| Formula | Space group | Theory | Effective density of valence states at 300 K [per cm³] | Distance to the next valence band of its spin [eV] | Distance to the valence top of the other spin [eV] |
|---|---|---|---|---|---|
| YbCmV2O8 | #119 | DFT (r2SCAN) | 8.4e+20 | 0.00 | 0.90 |
| PuAgF6 | #148 | DFT (r2SCAN) | 8.8e+20 | 0.00 | 0.12 |
| UIn2SrCl8 | #47 | r²SCAN+rVV10 | 8.4e+19 | 0.21 | 0.03 |
| CeSCl | Pbca | r²SCAN+rVV10 | 2e+20 | 0.00 | 1.59 |
| Gd2CBr2 | #164 | r²SCAN+rVV10 | 1e+20 | 0.00 | 0.16 |
| monoclinic thulium nickelate | - | r²SCAN+U | 2.4e+19 | 0.00 | 0.76 |
| V2CrRbO7 | #13 | r²SCAN+U | 1.4e+21 | 0.00 | 1.10 |
| Cu3F8 | P21/c | DFT (r2SCAN) | 1.8e+21 | 0.00 | 0.23 |
| Li2CrV(PO4)2(OH)2 | P-1 | r²SCAN+U | 6.4e+20 | 0.00 | 1.63 |
| CaUP2O8 | #62 | r²SCAN+U | 2.6e+21 | 0.00 | 1.52 |
| Na2MgCo3O8 | C2/m | r²SCAN+U | 3.8e+20 | 0.06 | 0.02 |
| AmLiCs2I6 | #225 | r²SCAN+rVV10 | 1.6e+20 | 0.00 | 0.35 |
| RhCo3Ca6O12 | #2 | r²SCAN+U | 1.4e+20 | 0.11 | 0.24 |